DFT results

[RPBE on rescaled r2SCAN geometries] Ir in #225, freestanding 0.77 nm thick membrane with (100) surface orientation, made, 4 atomic layers thick, top surface covered by an ordered fluorine overlayer at 6.7 atoms nm⁻² (remark: not checked against measurements): surface binding energy per adsorbed F atom with respect to ½ F₂ (negative if favourable, not ZPE-corrected) = -2.41 eV
[r2SCAN] Co1 Si2 in #225, freestanding 0.75 nm thick membrane with (110) surface orientation, made, 4 atomic layers thick, top surface covered by an ordered fluorine overlayer at 5 atoms nm⁻² (remark: not checked against measurements): surface binding energy per adsorbed F atom with respect to ½ F₂ (negative if favourable, not ZPE-corrected) = -3.89 eV
[PBEsol on rescaled r2SCAN geometries] Mo in #229, freestanding 0.73 nm thick membrane with (111) surface orientation, made, 8 atomic layers thick, top surface covered by an ordered fluorine overlayer at 5.8 atoms nm⁻² (remark: not checked against measurements): surface binding energy per adsorbed F atom with respect to ½ F₂ (negative if favourable, not ZPE-corrected) = -4.29 eV
[RPBE on rescaled r2SCAN geometries] Cu in Fm-3m, free-standing 0.62 nm thick (111) film, 3 atomic layers, with 9 F atoms/nm² adsorbed in an ordered layer on the top face (remark: not checked against measurements): surface binding energy per adsorbed F atom with respect to ½ F₂ (negative if favourable, not ZPE-corrected) = -2.44 eV
[PBEsol on rescaled r2SCAN geometries] Al1 Ru1 in #221, freestanding 1.9 nm thick membrane with (110) surface orientation, made, 9 atomic layers thick, top surface covered by an ordered fluorine overlayer at 7.9 atoms nm⁻² (remark: not checked against measurements): surface binding energy per adsorbed F atom with respect to ½ F₂ (negative if favourable, not ZPE-corrected) = -3.58 eV
[PBEsol on rescaled r2SCAN geometries] Mo1 Si2 in #139, freestanding 0.78 nm thick membrane with (001) surface orientation, made, 6 atomic planes, both surfaces ending in Si 1.29 Å above the adjacent Mo plane as cut, ordered F overlayer adsorbed on the upper surface at a coverage of 9.7 atoms nm⁻² (remark: not checked against measurements): surface binding energy per adsorbed F atom with respect to ½ F₂ (negative if favourable, not ZPE-corrected) = -4.33 eV